- trigonal Cl9 Li1 Rb3 Sc2 in P-3m1: r2SCAN+rVV10 g(E$_F$) 0.29 per eV per atom
- Sr2AgSn5 in I4mm: r²SCAN (ρλ)_max (worst transport axis) 50.0 ×10⁻¹⁶ Ω m²
- Ca$_3$SeO$_6$ in R$\bar{3}$: r²SCAN mean Bader effective charge Q$_B$ of Ca 1.59 e, mean Bader effective charge Q$_B$ of Se 2.89 e, mean Bader effective charge Q$_B$ of O -1.28 e
- Cu2FeInTe4 in I-4: r2SCAN+rVV10 Te-site V$_{zz}$ 19.3 ×10²¹ V/m², EFG asymmetry parameter η at the Te site 0.31
- InPt$_2$Ti$_2$ in P4$_2$/mnm: r²SCAN mean Bader atomic volume of titanium 10.0 Å³, mean Bader atomic volume of platinum 22.8 Å³, mean Bader atomic volume of indium 20.0 Å³
- ZnBa$_2$O$_3$ in C2/c: r²SCAN m$_e$* at 7° from the (100) plane normal 0.38 mₑ, b-axis electron effective mass 0.44 mₑ, effective mass of electrons at an angle of 7° to the crystallographic c axis 0.46 mₑ
- RhNi$_2$Ta$_2$ in P4/mbm: r²SCAN E$_f$ -0.38 eV/atom
- Hf$_2$P$_2$O$_{12}$Se in Cc: r²SCAN Se-site V$_{zz}$ 2.69 ×10²¹ V/m², EFG asymmetry parameter η at the Se site 0.78